r2SCAN+rVV10 run on polar orthorhombic (Pca21) HfO2 with Fe on 18.8% of the cation sites and compensating vacancies on 4.69% of the O sites, stress-free, one quasi-random Hf26Fe6O61 cell, uniform polarization reversal through the tetragonal structure (remark: not checked against measurements; the tetragonal structure is distorted; the reversed state isn't stable) finished: barrier to reach the tetragonal phase = 30.6 meV per formula unit
HSE06 on r2SCAN+rVV10 geometries run on cobalt-doped Hf0.5Zr0.5O2 in the polar Pca2_1 phase, Co on 9.38% of cation sites with compensating V_O on 4.69% of O sites, zero stress, single Zr15Hf14Co3O61 SQS, homogeneous polarization switching via the tetragonal phase (remark: not checked against measurements; the reversed state isn't stable) finished: barrier to reach the tetragonal phase = 7.1 meV per formula unit
HSE06 on r2SCAN+rVV10 geometries run on ZrO2 (polar orthorhombic, Pca2_1) co-doped with Ga on 6.25% and Sc on 6.25% of cation sites, with charge-compensating vacancies on 3.12% of the O sublattice, zero stress, single Zr28Ga2Sc2O62 SQS, homogeneous polarization switching via the tetragonal phase (remark: not checked against measurements; the polar phase is strongly distorted; the tetragonal structure is distorted; the reversed state isn't stable) finished: barrier to reach the tetragonal phase = 2.5 meV per formula unit
r2SCAN+rVV10 run on Si-substituted Pca2₁ ZrO2, 6.25% of cation sites, (111) epitaxial film, biaxial strain of 0%, alloy modelled by one Zr30Si2O64 SQS, spatially uniform switching via a tetragonal structure (remark: not checked against measurements; the reversed state isn't stable) finished: barrier to reach the tetragonal phase = 6.3 meV per formula unit
HSE06 on r2SCAN+rVV10 geometries run on Hf0.5Zr0.5O2 (polar orthorhombic, Pca2_1) co-doped with Gd on 12.5% and Ti on 6.25% of cation sites, with charge-compensating vacancies on 3.12% of the O sublattice, zero stress, single Hf13Zr13Gd4Ti2O62 SQS, homogeneous polarization switching via the tetragonal phase (remark: not checked against measurements; the polar phase is strongly distorted; the tetragonal structure is distorted; the reversed state isn't stable) finished: barrier to reach the tetragonal phase = 32.7 meV per formula unit
HSE06 on r2SCAN+rVV10 geometries run on polar orthorhombic (Pca21) HfO2 with Sc on 18.8% of the cation sites and compensating vacancies on 4.69% of the O sites, stress-free, one quasi-random Hf26Sc6O61 cell, uniform polarization reversal through the tetragonal structure (remark: not checked against measurements; the polar phase is strongly distorted; a more distorted form of the stress-free polar phase is lower; the tetragonal structure is distorted; the reversed state isn't stable) finished: barrier to reach the tetragonal phase = 13.3 meV per formula unit